Calculated properties

We ran r2SCAN0 on ordered ZnSiP₁.₅Sb₀.₅ [C2, #5] and found that its calculated energy gap is 2.36 eV. When Ca₂La₄CoNi₃ [Cm, #8] is calculated with PBEsol, the lowest zone-centre optic mode frequency (negative when imaginary) is 54.07 1/cm. We ran MACE-MPA-0 (machine-learned potential) on CrMo₃Ru₂ [R3̄m, #166] and found that its B0 is 267 GPa. We ran PBEsol on AgAl4Si [R-3m] and found that its calculated energy gap is 0.00 eV.